The (100) surface of B2 C1 Ni2 Sc1 in I4/mmm (d_slab = 8.4 Å) was studied in vdW-DF3-opt2 (remark: doubtful: it includes the strain energy of another functional's geometry), where its surface energy equals 2.63 J/m2.
Within HISS, the (100) surface of Pd2Au8Ag in C2/m (14.0 Å film) is found to have a work function of 4.90 eV.
The (100) surface of Mn2Fe2Co3 in Imm2 (3.6 Å film) was studied in DFT (r2SCAN), where its net magnetic moment equals 2.61 μB/atom.
Within SOGGA, F-site Cl (Cl_F) (2-fold site) in a sheet of F2 O1 Pt1 (substituted fraction x = 1/16) (remark: doubtful: it includes the strain energy of another functional's geometry) is found to have a substitution energy of 1.09 eV.
Within TM, NbV2S6 in P-31m is found to have a net magnetic moment of 0.28 μB/atom.
A sheet of Hf2ZrSnS8 in Pm (2 layers) was studied in r2SCAN+rVV10, where its electron affinity equals 5.68 eV.
Within DFT (LDA), the (100) surface of Ir2 Ni1 O6 in P42/mnm (d_slab = 4.4 Å) (remark: doubtful) is found to have a work function of 6.40 eV.
Within hybrid DFT (HSE06), a two-dimensional crystal of ordered GeS0.5Te0.5 in Pmc21 (layer count 1) is found to have an ionization energy of 4.62 eV.
Within r2SCAN-L, Br-site S (S_Br) in Br2 I1 Zr1 in Cmcm (substituted fraction x = 1/16) (remark: doubtful: it includes the strain energy of another functional's geometry) is found to have a substitution energy of -0.20 eV.
Within DFT (r2SCAN), Fe-site Co (Co_Fe) in Fe3 Ga1 in Pm-3n (substituted fraction x = 1/24) is found to have a density of states within about 0.4 eV of the Fermi level of 0.554 states/eV per atom, a spin polarisation near the Fermi level of -31.40 %, a net spin moment of the cell of 60.08 μB and a largest spin moment on one atom of 2.776 μB.
Within hybrid DFT (HSE06), Be1 C1 Mg1 in F-43m is found to have a hole mass (harmonic mean over directions) of 0.399 m_e and an energy of mixing from Mg2C and Be2C in the Fm-3m structure of 254.1 meV/atom.
The (001) surface of Nb2 Sn3 in Cmce (d_slab = 10.6 Å) was studied in WC (remark: doubtful: it includes the strain energy of another functional's geometry), where its surface energy equals 1.57 J/m2.
K2 S7 Se1 Si2 Y2 in P1 was studied in DFT (r2SCAN), where its formation energy equals -1.63 eV/atom.
Ta-site Sn (Sn_Ta) in Al4 Nb1 Ni2 Ta1 in Cm (substituted fraction x = 1/4) was studied in r2SCAN+SOC (remark: doubtful: it includes the strain energy of another functional's geometry), where its substitution energy equals 0.99 eV.
Within hybrid DFT (HSE06), the (100) surface of Br1 F2 K1 Pb1 in Cmcm (d_slab = 8.9 Å) is found to have an electron affinity of 1.93 eV.
Ni1 Pd9 Sn2 in P4/mmm was studied in DFT (r2SCAN) (remark: not the ground state; doubtful), where its density of states within about 0.4 eV of the Fermi level equals 1.009 states/eV per atom, its shear modulus (Hill average) equals 47.27 GPa, its Young's modulus (Hill average) equals 130.0 GPa, its elastic constant C11 equals 206.9 GPa, its elastic constant C12 equals 155.4 GPa and its elastic constant C13 equals 157.8 GPa.
Within PBEsol+D3, Cu3 Na3 P2 Se8 in P1 is found to have a mean electron effective mass of 0.20 m_e.
Within DFT (r2SCAN), Zr-site Cr (Cr_Zr) in O4 Si1 Zr1 in I41/amd (substituted fraction x = 1/6) is found to have a net spin moment of the cell of 2 μB and a largest spin moment on one atom of 2.088 μB.
Within DFT (PBEsol), Ba1 Ge1 Li2 O4 in I-42m is found to have a volume of 12.8 Å³/atom.
Within DFT (PBEsol), Al4 Co2 Ir1 in R-3m is found to have a volume of 13.3 Å³/atom.
Within DFT (r2SCAN), the (100) surface of Cu1 Nb3 Ru4 in I4/mmm (d_slab = 11.0 Å) is found to have a mean distance to the nearest neighbour of 2.582 Å, a distance between the film's outermost nuclei of 9.039 Å and a shortest distance between two atoms of 2.457 Å.
As measured, Li2WO4 (hexagonal, R-3) has a formation enthalpy of -1603.7 kJ/mol, or -2.3745 eV/atom (298 K). Within vdW-DF-C09, Li2WO4(IV) (remark: doubtful: it includes the strain energy of another functional's geometry) is found to have a formation energy of -2.45 eV/atom.
A neutral Sc vacancy (site 1 of 3) in Sc5AlN6 in Pmmm (48-atom cell) was studied in DFT (PBEsol), where its net spin moment of the cell equals 1.091 μB and its largest spin moment on one atom equals 0.121 μB.
Within DFT (PBEsol), Ag2 Br4 Hg1 in I-42m is found to have an elastic constant C13 of 10.04 GPa, an elastic constant C33 of 14.72 GPa, an elastic constant C44 of 6.57 GPa, a Poisson's ratio (Hill average) of 0.345, a longitudinal speed of sound in a polycrystal of 1.650 km/s and a transverse speed of sound in a polycrystal of 0.803 km/s.
Within DFT (r2SCAN), a neutral Ba vacancy in BaMg6Sn2 in P4/mmm (36-atom cell) (remark: doubtful) is found to have a density of states within about 0.4 eV of the Fermi level of 0.345 states/eV per atom.
Within vdW-DF2, Al substituting for Zn (site 3 of 3) in Mg3Cd2Zn3O8 in Pm (1 in 6) (remark: doubtful: it includes the strain energy of another functional's geometry) is found to have a substitution energy of -3.73 eV.
The neutral Mo vacancy (V_Mo) in Cr1 Mo4 in I4/m (25-atom supercell, Mo-rich conditions) was studied in PET-OMat-S (machine-learned potential), where its formation energy equals 2.87 eV.
Bi1 Cu1 O3 in Pnma was studied in MACE-MPA-0 (machine-learned potential), where its lowest optical phonon at the zone centre (negative if imaginary) equals 47.40 cm⁻¹.
Within hybrid DFT (HSE06), O substituting for N (site 3 of 4) in Sc7AlN8 in P2/m (1 in 16) (remark: doubtful: it includes the strain energy of another functional's geometry) is found to have a substitution energy of -2.95 eV.
The neutral K vacancy (V_K) (next to 4 K and 6 Tl) in K1 Tl1 in Cmce (supercell of 24 atoms) was studied in DFT (PBEsol) (remark: doubtful: the moment doesn't fit the electron count, so bands are partly filled on this k-mesh), where its net spin moment of the cell equals 0.722 μB and its largest spin moment on one atom equals 0.051 μB.
Ag1 Co1 F4 in Cmmm was studied in hybrid DFT (HSE06) (remark: not the ground state), where its net magnetic moment equals 0.67 μB/atom.
Within mBEEF, SrMgPd in Pnma (remark: doubtful: it includes the strain energy of another functional's geometry) is found to have a formation energy of -0.60 eV/atom.